DFT-PBEsol run on Sc₃InGa₂N₆ (P3m1) (remark: doubtful) finished: mean high-frequency relative permittivity = 10.30, isotropically averaged refractive index n(λ → ∞) = 3.210
DFT-PBEsol run on Cd₂Zn₃S₂Se₃ (Imm2), -0.75% strain applied along the [010] axis (remark: doubtful) finished: mean high-frequency relative permittivity = 7.173, isotropically averaged refractive index n(λ → ∞) = 2.678
DFT-r2SCAN run on RbK₂TeH (P4/mmm) finished: mean high-frequency relative permittivity = 3.560, isotropically averaged refractive index n(λ → ∞) = 1.887, optical anisotropy Δn (ne − no) = 0.009
DFT-r2SCAN run on GeS₂ (Pna2₁) finished: mean high-frequency relative permittivity = 5.467, isotropically averaged refractive index n(λ → ∞) = 2.338; vs measured: GeS2 (amorphous): refractive index 2.2 (at 589 nm)
DFT-r2SCAN run on K5AuI4 (C2/m) finished: mean high-frequency relative permittivity = 2.909, isotropically averaged refractive index n(λ → ∞) = 1.706
DFT-PBEsol run on K₂AgSbO₄ (I-4) (remark: doubtful) finished: mean high-frequency relative permittivity = 3.943, isotropically averaged refractive index n(λ → ∞) = 1.986
r2SCAN+D3(BJ)-ATM run on Sr₃Sc₂O₅Se (P4/mmm), same cell size and shape as Sr₃Sc₂O₅Te finished: mean high-frequency relative permittivity = 4.337, isotropically averaged refractive index n(λ → ∞) = 2.082, optical anisotropy Δn (ne − no) = -0.001
DFT-PBEsol run on Ba₄CaO₅ (I4/m) finished: mean high-frequency relative permittivity = 4.280, isotropically averaged refractive index n(λ → ∞) = 2.069, optical anisotropy Δn (ne − no) = 0.004
DFT (LDA) run on Ba₂MgWO₆ (Fm-3m), same cell size and shape as Ba₂CdWO₆ finished: mean high-frequency relative permittivity = 4.506, isotropically averaged refractive index n(λ → ∞) = 2.123, optical anisotropy Δn (ne − no) = 0.000
DFT-PBEsol run on Lu₂Ga₂SiGe₃O₁₄ (C2/m) finished: mean high-frequency relative permittivity = 4.607, isotropically averaged refractive index n(λ → ∞) = 2.146
DFT-PBEsol run on Cd₄ZnS₅ (I-4m2) (remark: doubtful) finished: mean high-frequency relative permittivity = 6.357, κl,avg (300 K) = 8.866 W/(m·K), phonon thermal conductivity perpendicular to the c-axis at 300 K = 9.613 W/(m·K), κl,avg (300 K, no isotope scattering) = 9.204 W/(m·K), isotropically averaged refractive index n(λ → ∞) = 2.521
HLE16 run on SiC2N4 (Pn-3m) finished: mean high-frequency relative permittivity = 2.329, isotropically averaged refractive index n(λ → ∞) = 1.526, optical anisotropy Δn (ne − no) = 0.000
DFT-PBEsol run on CuScSe₂ (I-42d) (remark: doubtful) finished: mean high-frequency relative permittivity = 9.277, isotropically averaged refractive index n(λ → ∞) = 3.046
DFT-PBEsol run on AgAl₃P₂Se₂ (P-4m2) (remark: doubtful) finished: mean high-frequency relative permittivity = 7.776, κl,avg (300 K) = 2.681 W/(m·K), phonon thermal conductivity perpendicular to the c-axis at 300 K = 3.605 W/(m·K), lattice thermal conductivity in the c direction at 300 K = 0.833 W/(m·K), κl,avg (300 K, no isotope scattering) = 2.703 W/(m·K), isotropically averaged refractive index n(λ → ∞) = 2.788
SG4 run on Sn₄O₂F₂IBr (Cmm2) finished: mean high-frequency relative permittivity = 6.059, isotropically averaged refractive index n(λ → ∞) = 2.462
DFT-PBEsol run on Sn₂OFBr (Cmme) finished: mean high-frequency relative permittivity = 6.458, isotropically averaged refractive index n(λ → ∞) = 2.541
DFT-PBEsol run on NaScTiPbO₆ (R3) finished: mean high-frequency relative permittivity = 5.813, isotropically averaged refractive index n(λ → ∞) = 2.411, optical anisotropy Δn (ne − no) = -0.010
DFT-PBEsol run on Ba₃Br₅Cl (Amm2) finished: mean high-frequency relative permittivity = 3.800, isotropically averaged refractive index n(λ → ∞) = 1.950
DFT-r2SCAN run on La₃YO₄F₄ (I4mm) finished: mean high-frequency relative permittivity = 3.350, isotropically averaged refractive index n(λ → ∞) = 1.830, optical anisotropy Δn (ne − no) = -0.113
DFT-r2SCAN run on NaLiMgCl₄ (P2/m) finished: mean high-frequency relative permittivity = 2.553, isotropically averaged refractive index n(λ → ∞) = 1.598
DFT-PBEsol run on In₃Al₂P₅ (I-4m2) (remark: doubtful) finished: mean high-frequency relative permittivity = 9.855, isotropically averaged refractive index n(λ → ∞) = 3.139
DFT-PBEsol run on Zn₅S₄Te (I-4m2) (remark: doubtful) finished: mean high-frequency relative permittivity = 6.805, κl,avg (300 K) = 11.80 W/(m·K), phonon thermal conductivity perpendicular to the c-axis at 300 K = 13.95 W/(m·K), κl,avg (300 K, no isotope scattering) = 12.44 W/(m·K), isotropically averaged refractive index n(λ → ∞) = 2.609
DFT-r2SCAN run on ZnGaAsO (Pca21) (remark: doubtful) finished: mean high-frequency relative permittivity = 8.659, isotropically averaged refractive index n(λ → ∞) = 2.943
r2SCAN+D3(BJ) run on MgZnS₂ (I-42d), under an applied pressure of 3 GPa finished: mean high-frequency relative permittivity = 4.524, isotropically averaged refractive index n(λ → ∞) = 2.127, optical anisotropy Δn (ne − no) = 0.015